Simulation summary

At the ωB97M-V//r2SCAN+rVV10 level, the reaction O-Co(C5H5)* + HCOOH → O-Co(O2CH)* + CpH (co-reactant's ligand exchange; following O-H* + CoCp2 → O-Co(C5H5)* + CpH; the grafted Co is bonded to one O and one OH of the surface) on α-cristobalite SiO2(101) with 4.9 single silanols per nm² (1.63 nm² cell) (remark: not checked against measurements; the reference surface isn't in its lowest form) shows a desorption energy of the gaseous product of 0.13 eV. According to HSE06-D3(BJ)//r2SCAN+rVV10 with a CCSD(T) cluster correction, the etch step (*N)SiF3 + CHF3(g) → *N(CHF2) + SiF4(g) (CHF3 breaking the last Si-N back bond; once the site has reacted with 2 HF) on β-Si3N4(0001) with 6.0 NH2 and 6.0 NH per nm² (1.50 nm² cell) (remark: not checked against measurements; a better way to the gas may need less) has a desorption energy of the gas-phase product of 0.37 eV.